SnSeTe (P-3m1) by PBEsol → density of states within about 0.2 eV of the Fermi level 0.628 states/eV per atom